vdW-DF predicts that MgTaVO2F8 (space group No. 8) has a theoretical direct gap E_g,dir of 2.111 eV.
r2SCAN predicts that InAl5As6 (space group C222) has a theoretical direct gap E_g,dir of 1.847 eV.
r2SCAN gives GaAl3As2Sb2 (space group P3m1) (+3.38% shear strain between [0001] and [11-20]) (remark: doubtful: the gap is so narrow that the bands may be crossed or inverted) a theoretical direct gap E_g,dir of 0.099 eV.
BEEF-vdW predicts that MgZnSn2P3Sb (space group No. 1) has a theoretical direct gap E_g,dir of 0.414 eV.
LDA gives the Ta-Pt-Al compound TaPtAl (space group No. 216) (uniaxial strain ε = -1.2% along [110]) a theoretical direct gap E_g,dir of 0.316 eV.
LDA predicts that SnPt2S4Se2 (space group No. 156) has a theoretical direct gap E_g,dir of 0.879 eV.
B3LYP gives CdHg2Te3 (cadmium mercury telluride) (space group No. 156) a theoretical direct gap E_g,dir of 0.494 eV.
PBEsol predicts that Bi2OSe2 (space group No. 12) has a theoretical direct gap E_g,dir of 0.824 eV.